FeCo3 (P4/mmm, no. 123) was studied in r²SCAN, where its magnetisation μ0M in r2SCAN equals 2.23 T, its self-consistent anisotropy field in r2SCAN equals -0.8 T, its self-consistent bound on the energy product in r2SCAN equals 0 kJ/m³ and its self-consistent magnetic hardness κ in r2SCAN equals 0.00.